Computed values

Formula & Symmetry & System & Theory & Remark & Result & experiment \\
\hline
double perovskite Ba$_{2}$InNbO$_{6}$ & - & - & a fit to the RPA's screening (on r2SCAN's bands) & - & reciprocal screening length 1.43 Å⁻¹ & - \\
beta-V$_{2}$N & P$\bar{3}$1m, #162 & (11$\bar{2}$1) slab & RPA, on RPBE's structures & - & RPA adsorption energy of CO -2.92 eV & - \\
CaCu$_{2}$Sn$_{2}$ & P4/nmm, #129 & (111) slab & r2SCAN & - & workfunction 4.0 eV & - \\
Sc4ZrO & R-3m & - & r2SCAN & - & heat of formation -1.0 eV atom⁻¹ & - \\
Zr3Cd & Pm-3m & no spin & r2SCAN+rVV10 & - & computed bandgap 0.0 eV & - \\
CdZn$_{3}$S$_{4}$ & P$\bar{4}$3m, #215 & interstitial Ga atom & r2SCAN, against HSE06's band edges & - & donor ionization energy 0.56 eV; defect acceptor level above the valence band edge 2.75 eV; deepest defect energy level (above the VBM or below the CBM, whichever is closer) 1.34 eV & - \\
CdAlSbSe & R3m, #160 & (11$\bar{2}$0) slab & r2SCAN+rVV10 & - & semilocal electron affinity χ = E$_{vac}$ − E$_{C}$ 4.33 eV; semilocal IP 5.22 eV & - \\
Y$_{3}$CBi & Pm$\bar{3}$m, #221 & - & r2SCAN & - & net spin moment 0.0 μB per atom & - \\
Zn$_{2}$Ni$_{3}$SbO$_{8}$ & R$\bar{3}$m, #166 & - & r2SCAN & - & volume per atom 11 Å³/atom & - \\
TmFe2Al & P63/mmc & (0001) surface & r2SCAN & on (0001), with the saddle 0.73 eV below the gas & r2SCAN H$_{2}$O(g) dissociative chemisorption barrier 0.00 eV & - \\
Ir$_{2}$Si & Pnma, #62 & isolated Mn solute atom & r2SCAN & - & dilute heat of solution of Mn -0.67 eV; heat of solution of manganese at its solubility limit 0.49 eV; ΔV per Mn atom 1.0 Å3 & - \\
LiAlTiO$_{4}$ & P4$_{3}$22, #95 & - & r2SCAN & - & bulk elastic modulus 154 GPa & - \\
CaCu5-type LaCu$_{5}$ & - & - & r2SCAN & - & heat of formation -0.1 eV atom⁻¹ & formation enthalpy = -75.7 kJ/mol (298 K) \\
Mg$_{3}$PdCu & P2$_{1}$3, #198 & - & r2SCAN+rVV10 & - & net spin moment 0.0 μB per atom & - \\
ScZr$_{2}$Co & Pnma, #62 & (010) slab, spin-paired calculation & r2SCAN & - & workfunction 3.0 eV & - \\
Sc$_{4}$TeS$_{2}$ & Cmcm, #63 & - & r2SCAN & - & elongation of the equilibrium crystal shape 1.17; particle flatness (Wulff model) 1.056; relative area of the most exposed facet family in the Wulff construction 57 %; average surface energy γ$_{avg}$ of the Wulff particle 0.79 J/m2; 5 nm particle formation energy -1.449 eV atom⁻¹; particle sphericity from the Wulff construction 0.88 & - \\
Th$_{3}$Cu$_{11}$ & Immm, #71 & - & r2SCAN+rVV10 & - & volume per atom 16 Å³/atom & - \\
Al$_{15}$Si$_{8}$SbSe$_{8}$ & C2, #5 & - & HSE06 with spin-orbit coupling & - & E$_{g}$ (HSE06+SOC) 1.28 eV; valence-band-edge spin splitting calculated with HSE06 24 meV; HSE06 spin splitting at the conduction band minimum 1 meV; HSE06 VBM valley splitting 0.000 meV; HSE06+SOC band gap indirectness (E$_{dir}$ − E$_{g}$) 0.28 eV & - \\
Zn$_{2}$Al$_{2}$O$_{5}$ & R3m, #160 & - & an optimally tuned hybrid (PBE-based) & - & optimally tuned short-range exact-exchange fraction 34.5 %; spread of the Wannier function used for tuning 0.81 Å² & - \\
beta-NaFeO2-type CdGeN$_{2}$ & - & - & r2SCAN & - & density 6.72 g cm⁻³; formation energy with respect to competing phases -10 meV/atom; E$_{coh}$ per atom 3.72 eV atom⁻¹ & - \\
InAlO$_{2}$ & R$\bar{3}$m, #166 & - & r2SCAN+rVV10 & - & net spin moment 0.0 μB per atom & - \\
Nb$_{2}$MoO$_{8}$ & P1, #1 & - & r2SCAN & - & heat of formation -2.6 eV atom⁻¹ & - \\
CuHgInTe$_{3}$ & Cm, #8 & - & HSE06 & - & computed minimum direct band gap 0.49 eV; computed fundamental gap including spin–orbit effects 0.28 eV & - \\
Hf$_{3}$FeGe$_{3}$ & C2/m, #12 & - & r2SCAN & - & bulk elastic modulus 144 GPa & - \\